unsupported 8-cation-layer Hf0.5Zr0.5O2 (011) slab cleaved from the centrosymmetric orthorhombic Pbcn phase, cations ordered in alternating Hf and Zr planes, 2 H2O added to each face of the 38 Å² surface cell, Miller indices for a 4.9 × 5.7 × 5.2 Å cell by r²SCAN+rVV10 (remark: not checked against measurements; it may have no barrier to the lower form; only metastable) => surface stress fxx (x along the 4.95 Å cell edge, tensile > 0) -1.27 N/m, surface stress σs perpendicular to the 4.95 Å cell vector (negative if compressive) 1.71 N/m, absolute in-plane shear surface stress parallel to the 4.95 Å cell edge 0.12 N/m